Computed values

With LDA, we obtain for Mn-doped, O-deficient tetragonal ZrO2 (P42/nmc) with Mn on 9.38% of cation sites and compensating vacancies on 4.69% of O sites (stress-free, Zr29Mn3O61 SQS supercell, one configuration) (remark: the same calculation in r2SCAN+rVV10 missed its lab check; an electronic state is unsure) a direction-averaged clamped-strain static permittivity of 40.5, a smallest principal static relative permittivity, strain-clamped of 23.8, a median principal value of the static relative permittivity tensor, constant strain of 43.0 and a largest eigenvalue of the static dielectric tensor at fixed strain of 54.7.
Calculations on perovskite SrTiO3 with 1 Sc for Ti and 1 F for O in 8 formula units (lowest arrangement found, stress-free, space group Cm, pseudocubic axes a ≤ b ≤ c, single domain at 0 K and fixed strain) with r2SCAN+rVV10 with PBEsol's Born charges and ε∞ (remark: this method missed its lab check; a very soft mode makes the permittivity uncertain along one axis; the cell is polar, so this may be a frozen ferroelectric's response; omits the quantum motion that keeps real SrTiO3 non-polar) yield a mean static relative permittivity of 244, a static relative permittivity along the a axis of 322, a static εr along b of 322 and a static relative permittivity along the c axis of 88.0.
With HSE06, we obtain for Hf0.5Zr0.5O2 (polar orthorhombic, Pca2_1) co-doped with La on 6.25% and Ti on 3.12% of cation sites, with charge-compensating vacancies on 1.56% of the O sublattice (stress-free, Zr15Hf14La2TiO63 SQS supercell, one configuration) a direction-averaged clamped-strain static permittivity of 25.1, a long-axis (a) static dielectric constant, strain-clamped of 21.6, a strain-clamped static dielectric constant εbb of 26.2 and a static relative permittivity εr along the polar c-axis at constant strain of 27.5.
With r2SCAN+rVV10 with PBEsol's Born charges and ε∞, we obtain for a rutile cell of 8 TiO2 formula units with 2 Ti replaced with Sc and 1 O atom removed (lowest arrangement found, (110) film clamped to the lattice of IrO2, space group Imm2, the ideal rutile cell's axes a ≤ b, single domain at 0 K and fixed strain) (remark: this method missed its lab check; for one orientation of the dopants; undoped rutile TiO2 comes out much too soft) a mean static relative permittivity of 37.8, an out-of-plane ε(0) of 18.8, a static relative permittivity along the a axis of 29.6, a static εr along b of 29.6 and a static relative permittivity along the c axis of 54.2.
Calculations on polar orthorhombic ZrO2 (space group 29) with cation-site Ga at 6.25% and compensating O vacancies on 1.56% of the O sublattice ((001) film, -3% biaxial strain, one Zr30Ga2O63 SQS) with PBEsol (remark: not checked against measurements) yield a direction-averaged clamped-strain static permittivity of 27.3, a clamped out-of-plane dielectric constant of the film (static) of 35.2, an average high-frequency dielectric constant ε∞ of 5.47, a long-axis (a) static dielectric constant, strain-clamped of 21.0, a strain-clamped static dielectric constant εbb of 25.6 and a static relative permittivity εr along the polar c-axis at constant strain of 35.2.
Calculations on polar orthorhombic (Pca21) ZrO2 with Ga on 12.5% of the cation sites and Ta on 12.5% of the cation sites (stress-free, Zr24Ga4Ta4O64 SQS supercell, one configuration) with PBEsol (remark: linear only in small fields) yield a direction-averaged clamped-strain static permittivity of 30.2, a long-axis (a) static dielectric constant, strain-clamped of 21.8, a strain-clamped static dielectric constant εbb of 32.9 and a static relative permittivity εr along the polar c-axis at constant strain of 36.0.
Calculations on the P21/c monoclinic phase of HfO2 with Ce dopants occupying 6.25% of cation sites (stress-free, Hf30Ce2O64 SQS supercell, one configuration) with r2SCAN+rVV10 yield a direction-averaged clamped-strain static permittivity of 18.2, a smallest principal static relative permittivity, strain-clamped of 15.2, a median principal value of the static relative permittivity tensor, constant strain of 18.9 and a largest eigenvalue of the static dielectric tensor at fixed strain of 20.6.
Calculations on monoclinic HfO2 (P21/c) missing 4.69% of its O atoms, with the resulting vacancies uncompensated (fully relaxed Hf32O61 supercell) with r²SCAN (remark: not checked against measurements) yield a direction-averaged clamped-strain static permittivity of 18.0, an average high-frequency dielectric constant ε∞ of 5.14, a smallest principal static relative permittivity, strain-clamped of 14.7, a median principal value of the static relative permittivity tensor, constant strain of 18.6 and a largest eigenvalue of the static dielectric tensor at fixed strain of 20.6.
Calculations on tetragonal Hf0.5Zr0.5O2:Al,P (P42/nmc, 9.38% Al and 9.38% P relative to all cations) (stress-free, Hf13Zr13Al3P3O64 SQS supercell, one configuration) with HSE06 (remark: the same calculation in r2SCAN+rVV10 missed its lab check; the tetragonal cell is distorted, and is tetragonal only on average) yield a direction-averaged clamped-strain static permittivity of 24.5, a smallest principal static relative permittivity, strain-clamped of 19.8, a median principal value of the static relative permittivity tensor, constant strain of 25.4 and a largest eigenvalue of the static dielectric tensor at fixed strain of 28.1.
Calculations on P21/c HfO2 with 18.8% of the cations replaced by Ga, charge-balanced by O vacancies at 4.69% site concentration (stress-free, Hf26Ga6O61 SQS supercell, one configuration) with HSE06 yield a direction-averaged clamped-strain static permittivity of 16.3, a smallest principal static relative permittivity, strain-clamped of 14.8, a median principal value of the static relative permittivity tensor, constant strain of 16.8 and a largest eigenvalue of the static dielectric tensor at fixed strain of 17.4.
With r²SCAN, we obtain for polar orthorhombic ZrO2 (space group 29) with cation-site Sr at 3.12% and compensating O vacancies on 1.56% of the O sublattice ((001) film, +2% biaxial strain, one Zr31SrO63 SQS) (remark: not checked against measurements) a direction-averaged clamped-strain static permittivity of 29.0, a clamped out-of-plane dielectric constant of the film (static) of 31.3, an average high-frequency dielectric constant ε∞ of 4.95, a long-axis (a) static dielectric constant, strain-clamped of 23.1, a strain-clamped static dielectric constant εbb of 32.8 and a static relative permittivity εr along the polar c-axis at constant strain of 31.3.
With HSE06, we obtain for tetragonal (P42/nmc) ZrO2 with La on 12.5% of the cation sites and compensating vacancies on 3.12% of the O sites, with the dopants filling adjacent cation planes in turn, normal to the polar phase's b axis (stress-free, Zr28La4O62 cell) (remark: the same calculation in r2SCAN+rVV10 missed its lab check; the tetragonal cell is distorted, and is tetragonal only on average) a direction-averaged clamped-strain static permittivity of 28.2, a smallest principal static relative permittivity, strain-clamped of 23.9, a median principal value of the static relative permittivity tensor, constant strain of 29.1 and a largest eigenvalue of the static dielectric tensor at fixed strain of 31.5.